Calculated properties

## monolayer GaSe on a polar monolayer of α-In2Se3-type In2Te3, 2×2 on √3×√3 cells, rotated by 30°, the polar layer strained to fit, the polar layer's dipole towards GaSe, which lies on its fourfold side
optB86b-vdW results
remark: not checked against measurements
vacuum-to-vacuum electrostatic potential step (top minus bottom): 0.843 V